DFT results

At the r2SCAN+rVV10 level, rhombohedral BiLa₃Cs₄S₈ [R3̄m] shows an electrons per atom (filled shells, Cs 5p) of 6.0, a band centre from the valence band top (filled shells, Cs 5p) of -7.80 eV, an electrons per atom (filled shells, La 5d) of 1.7, an electrons per atom (filled shells, La 4f) of 0.2, a band centre from the valence band top (filled shells, La 4f) of -0.70 eV and an electrons per atom (filled shells, Bi 6s) of 2.0.

According to r²SCAN, orthorhombic Pd₅NiSc₂ [Pbam] has an electrons per atom (filled shells, Sc 3d) of 1.8, a band centre from the Fermi level (filled shells, Sc 3d) of -2.66 eV, an electrons per atom (filled shells, Ni 3d) of 8.8, a band centre from the Fermi level (filled shells, Ni 3d) of -1.42 eV, an electrons per atom (filled shells, Pd 4d) of 9.3 and a band centre from the Fermi level (filled shells, Pd 4d) of -3.02 eV.

At the r2SCAN+rVV10 shifted to the HSE06 gap level, rhombohedral AcNaTe₂ [R3̄m] shows a computed onset above band gap of 0.68 eV, an onset of direct absorption at 10 per μm of 3.04 eV, a direct absorption at 589 nm of 0.00 per μm and an efficiency of an ideal solar cell 0.5 μm thick by direct absorption of 4.0 %.

According to r²SCAN, BaZn6Ge2 [P4/mmm] has a reflectance (450 nm) of 66 %, a reflectance (550 nm) of 59 %, a reflectance (633 nm) of 58 % and a reflectance (650 nm) of 58 %.

According to r²SCAN, YZr4N6 [Cmcm] has a states at the Fermi level per eV per atom of its element (Y 4d) of 0.077, a states at the Fermi level per eV per atom of its element (Zr 4d) of 0.22 and a states at the Fermi level per eV per atom of its element (N 2p) of 0.034.

At the r²SCAN level, tetragonal AlNi₄Y₂Ge₃ [P4̄m2] shows a shear modulus of 57.4 GPa, a Young's modulus of 151 GPa, a Poisson ratio of 0.31, a density of 6.93 g/cm³, a hydrostatic bulk modulus of 133 GPa and a universal anisotropy index of 0.37.

At the r²SCAN level, cubic GaAgCs₂F₆ [Fm3̄m] shows a distance to the next valence band of 0.00 eV.

At the r²SCAN level, trigonal RhCaAsO₆ [P3̄1c] shows a plasma frequency of 0.46 eV, a rms Fermi velocity of 1.01 ×10⁵ m/s, a resistivity times mean free path of 292 ×10⁻¹⁶ Ω m², a lowest plasma frequency of 0.15 eV, a highest plasma frequency of 0.56 eV and a resistivity times mean free path along best axis of 212 ×10⁻¹⁶ Ω m².

According to r2SCAN shifted to the HSE06 gap, trigonal MnMgRb₂H₆ [P3̄m1] has a refractive index at long wavelengths of 1.71, an electronic permittivity of 2.93, a refractive index at 589 nm of 1.76, a birefringence at long wavelengths of 0.094, a birefringence at 589 nm of 0.121 and an onset of direct absorption at 1 per μm of 3.32 eV.

At the r²SCAN level, BaSrCu2As2 [P-3m1] shows an electrons per atom (filled shells, Ba 5p) of 6.0, a band centre from the Fermi level (filled shells, Ba 5p) of -14.05 eV, an electrons per atom (filled shells, Cu 3d) of 9.8, a band centre from the Fermi level (filled shells, Cu 3d) of -3.18 eV, an electrons per atom (filled shells, As 4s) of 1.7 and a band centre from the Fermi level (filled shells, As 4s) of -11.02 eV.

At the r²SCAN level, cubic TiNi₃Te₄ [P4̄3m] shows an elastic constant (C11) of 61.0 GPa, an elastic constant (C12) of 31.9 GPa and an elastic constant (C44) of 18.7 GPa.

At the r2SCAN+rVV10 shifted to the HSE06 gap level, tetragonal GaMnTl₂Se₄ [I4̄] shows a computed onset above band gap of 0.15 eV, an onset of direct absorption at 10 per μm of 0.87 eV, a direct absorption at 589 nm of 12 per μm and an efficiency of an ideal solar cell 0.5 μm thick by direct absorption of 18.9 %.

At the r²SCAN level, Co7Al12 [P-1] shows a log moment slope with log volume of 1.93 and a hydrostatic bulk modulus of 151 GPa.

According to r2SCAN shifted to the HSE06 gap, orthorhombic Ca₂Tl₂O₅ [Cmc2₁] has a refractive index at 589 nm (along a) of 2.25, a refractive index at 589 nm (along b) of 2.30 and a refractive index at 589 nm (along c) of 2.39.

At the r²SCAN level, Nb4FeCo [I422] shows a log moment slope with log volume of 3.32 and a hydrostatic bulk modulus of 180 GPa.

At the r²SCAN level, LaPdAl3 [Pnma] shows an electrons per atom (filled shells, Al 3p) of 2.1 and a band centre from the Fermi level (filled shells, Al 3p) of -2.91 eV.